DFT results

When Mg4ZnGa (space group I422) is calculated with PET-OMat-S (machine-learned potential), the bulk modulus is 48 GPa.
We ran LDA on Sn4PtIr (space group #123) and found that its shear modulus (Hill average) is 39.02 GPa, its Young's modulus (Hill average) is 106.5 GPa, its elastic constant C11 is 176.1 GPa, its elastic constant C12 is 105.3 GPa, its elastic constant C13 is 107.4 GPa and its elastic constant C33 is 184.4 GPa.
We ran GGA-PBEsol on GaB2NSb2 (space group #156) and found that its elastic constant C33 is 246.3 GPa, its elastic constant C44 is 56.79 GPa, its Poisson's ratio (Hill average) is 0.231, its longitudinal speed of sound in a polycrystal is 5.689 km/s, its transverse speed of sound in a polycrystal is 3.364 km/s and its elastic Debye temperature is 439.9 K.
We ran r²SCAN on ThCdK2Te2S2 (space group #10) and found that its mean electron effective mass is 0.58 electron masses.
When PdTi2ZrO (space group #140) is calculated with HSE06, the theoretical band gap is 0.0 eV.
We ran r²SCAN on BeMg4Se3Te2 (space group Imm2) and found that its lowest optical phonon at the zone centre (negative if imaginary) is 39.56 cm⁻¹, its mean electronic relative permittivity is 4.888 and its long-wavelength refractive index (mean over directions) is 2.211.
We ran r2SCAN+D3(BJ) on alpha-Bi2Te3 (-3% [11-20] uniaxial strain) and found that its energy relative to the unstrained cell is 5.292 meV/atom and its uniaxial stress, positive in tension is -1.637 GPa.
We ran PET-MAD-S 1.6 (machine-learned potential) on Ti3WRu2 (space group P4/mmm) and found that its bulk modulus is 170 GPa.